| Compound | Space group | Case | Method | Remark | Result |
|---|---|---|---|---|---|
| Ag2Cu7 | R-3 | - | DFT-PBEsol | - | DOS near E_F (about ±0.4 eV) 0.299 states/eV per atom |
| Ru2Fe6Ir | Immm | - | hybrid DFT (HSE06) | doubtful: it includes the strain energy of another functional's geometry | ΔH_f 0.25 eV per atom |
| Pd3Ag2Sn | P2/m | (001) surface, 6.9 Å film | DFT (r2SCAN) | - | DOS near E_F (about ±0.2 eV) 0.302 states/eV per atom |
| TiCu2Ag2S4 | I-42m | scandium replacing titanium, 1/4 substitution | DFT-PBEsol | - | energy of substitution 0.45 eV |
| SnI2O6F2 | P21 | sheet, 2 layers | HSE06+D3 | - | mean nearest-neighbour distance 1.855 angstrom; thickness between the outermost atoms 7.703 angstrom; average spacing between neighboring layers 5.051 angstrom |
| AsNbO4 | P21 | - | HISS | - | calculated widest band gap in the vicinity of the Fermi level 4.717 eV; calculated energy gap between occupied and unoccupied states 4.717 eV |
| ZnNaSO4F | C2/c | phosphorus replacing oxygen (site 2 of 2), 1/16 substitution | hybrid DFT (HSE06) | - | calculated widest band gap in the vicinity of the Fermi level 2.449 eV; calculated energy gap between occupied and unoccupied states 2.449 eV; total spin magnetic moment of the cell 1 μB; maximum local spin moment 0.402 μB |
| InPt5 | P-62m | cobalt replacing platinum (next to 3 In and 9 Pt), dopant: Co, 20% | DFT (r2SCAN) | - | DOS near E_F (about ±0.4 eV) 0.767 states/eV per atom; spin polarization around the Fermi energy -38.43 %; total spin magnetic moment of the cell 2.215 μB; maximum local spin moment 2.110 μB |
| MgCd2Se3 | P-3m1 | (10-10) surface, 6.8 Å film | PET-OMAD-S (machine-learned potential) | - | surface energy per unit area 0.65 J/m2 |
| Rh6LaSe8 | R-3 | - | optB88-vdW | - | DOS near E_F (about ±0.4 eV) 0.483 states/eV per atom |
| NiB4 | R-3m | phosphorus replacing boron (7-fold site), 1/52 substitution | SevenNet-l3i5 (machine-learned potential) | - | energy of substitution -0.52 eV |
| nickel diantimonide | Pa-3 | (001)-oriented surface, thickness t = 9.3 Å | BEEF-vdW | doubtful: it includes the strain energy of another functional's geometry | surface energy per unit area 0.52 J/m2 |
| VZr4CN4 | P1 | neutral missing zirconium atom (site 1 of 4), supercell size: 30 atoms | DFT (LDA) | - | DOS near E_F (about ±0.4 eV) 0.342 states/eV per atom |
| tungsten diarsenide | Cmc21 | (010)-oriented surface, thickness t = 5.9 Å | DFT (r2SCAN) | - | DOS near E_F (about ±0.2 eV) 0.683 states/eV per atom |
| Zn2CaSrSi2 | P-3m1 | - | HSE12s | - | DOS near E_F (about ±0.4 eV) 0.182 states/eV per atom |
| W5VN6 | P-6m2 | neutral missing tungsten atom (site 3 of 3), supercell size: 48 atoms | optB88-vdW | - | DOS near E_F (about ±0.4 eV) 0.411 states/eV per atom |